rearranged form of amorphous HfO2 with F, then modified (O replaced by 2 F: 3.3 per nm²), recoil ejection of HfF from the surface, outward normal recoil direction for the entire HfF unit, held by 1 Hf-O and 5 Hf-F bonds to the surface, Hf 2.21 Å below the uppermost atom, 1.19 nm² slab at 0 K by r2SCAN molecular dynamics (remark: not checked against measurements; it probably comes clear as an ion, and the cost of making it neutral is counted; may be off, as the trajectory didn't conserve energy well; a learned potential made the glass) → outward translational energy of desorbed HfF5 (estimated, 15.31 eV recoil) 0.30 eV